* PdICl (Pc, no. 7): rev-vdW-DF2 exfoliation energy 19.0 meV Å⁻²
* LiEuF3 (R-3c, no. 167): r²SCAN cell volume per atom 11.4 Å3/atom
* Be4BN (P4/mmm): r²SCAN modulus of rigidity 110.4 GPa, Young's modulus E 273 GPa
* KCr3O8 (C2/m, no. 12): r2SCAN+rVV10 magnetic moment 0.00 μB/atom
* ordered BSe0.25S0.75 (R-3m, no. 166): r²SCAN magnetic moment 0.00 μB/atom
* Os2TaAl (Fm-3m, no. 225): r²SCAN density 16.49 g/cm³, energy relative to the most stable decomposition products -185 meV/atom, cohesive energy per atom 7.60 eV atom⁻¹, DOS(EF) 0.03 per eV per atom
* K2ReN3 (Cmc21): PBE magnetic moment 0.00 μB/atom
* KLiCd2BiSb (Amm2, no. 38): r²SCAN cell volume per atom 30.0 Å3/atom
* CaLaIr3Al (P-6m2, no. 187): r²SCAN formation energy from the elements -0.75 eV atom⁻¹
* CdMnIn4S8 (R3m): r2SCAN+rVV10 formation energy from the elements -0.84 eV atom⁻¹
* Cs2AgNbSe4 (Fddd, no. 70): HSE06 formation energy from the elements -1.08 eV atom⁻¹
* ZnWN2 (P63/mmc): HSE06 computed smallest valence-to-conduction band separation at the same k-point 2.39 eV